Calculated properties

Compound	System	Method	Remark	EB(Mo 3d5/2) (EF = 0, calibrated to one experimental line) [eV]	Mo 3d5/2 core-level shift with respect to the substrate line [eV]
(110) surface of molybdenum with a 2×1 superstructure of oxygen in threefold hollows at half-monolayer coverage	surface Mo atom (bonded to O and 10 Mo, and to C of the adsorbate; 1.0 Å below the adsorbate-free surface's top heavy atom) beside reacted GaEt3 (split into C4H10Ga (on O) and C2H5 (on Mo)), coverage 0.89 per nm²	RPBE ΔSCF on r²SCAN+rVV10 geometries	its lab check passed, but had no case like this; other products may be lower	228.13	0.23